DFT results

Calculations on C on B's site in h-BN (space group P63/mmc) (at the measured lattice, charge 0, spin 1/2, about C3v symmetry, nucleus: B with 3 N at 1.44 to 1.45 Å, 4.33 Å from the atom with the most spin, mean of 3 alike) with DD-PBE0 on HSE06 geometries yield an isotropic hyperfine parameter a for ¹¹B of 0.72 MHz, an axial part b of the boron-11 hyperfine tensor (where A∥ = a + 2b) of -0.38 MHz, a ¹¹B quadrupolar coupling constant C_Q of 3.70 MHz and a spin density integrated over the atom's Voronoi cell of 0.007 electrons.